Simulation summary

HSE06 predicts that a neutral vacant bismuth site (Va_Bi) (site 1 of 2) in a sheet of Bi2 In1 Sb1 Te6 (20-atom supercell) has a theoretical largest eigenvalue gap in the neighborhood of the Fermi level of 0.504 eV and a theoretical energy gap between occupied and unoccupied states of 0.000 eV.
PBEsol gives Al2 As3 Ga1 (100) (I-4m2) (film thickness 10.1 Å) a conduction band minimum below the vacuum level of 4.54 eV.